Simulation summary

According to VASP (HSE06 single points, Freysoldt), fourfold vacancy beside Sn and Sc in polar HfO2 at Δμ(O) = −3 eV has a depth of the first electron of 2.74 eV, an optical depth of the first electron of 4.31 eV and a correlation energy U of -0.381 eV.